First-principles data

Calculations on a (0001)-oriented surface of C2N2SrZr3 (space group No. 166) with r2SCAN yield a work function φ of 2.68 eV. With r2SCAN, we obtain for a (221)-oriented surface of Ni4ScSi (space group No. 65) (no spin) a work function φ of 4.18 eV. Calculations on a (11-22)-oriented surface of N8Si3Ta4 (space group No. 194) with r2SCAN yield a work function φ of 3.83 eV. With r2SCAN, we obtain for a (10-12)-oriented surface of CNb2Si (space group No. 194) a work function φ of 3.65 eV. Calculations on a (213)-oriented surface of NbRu2Sn (space group No. 139) with r2SCAN yield a work function φ of 3.96 eV. Calculations on a (113)-oriented surface of AuPt3Si (space group No. 129) with r2SCAN yield a work function φ of 5.37 eV. With r2SCAN, we obtain for a (111)-oriented surface of Au3CuTa8 (space group No. 123) a work function φ of 4.51 eV. With r2SCAN, we obtain for a (11-22)-oriented surface of Hf5Si3 (space group No. 193) a work function φ of 3.83 eV. Calculations on a (110)-oriented surface of Ga2InTi6 (space group No. 12) with r2SCAN yield a work function φ of 4.39 eV. With r2SCAN, we obtain for a (150)-oriented surface of CsO6Re2 (space group No. 65) a work function φ of 4.85 eV. With r2SCAN, we obtain for a (150)-oriented surface of CaGe3Pr (space group No. 63) a work function φ of 3.14 eV. Calculations on a (100)-oriented surface of A15 IrMo3 with PBEsol yield a work function φ of 4.58 eV.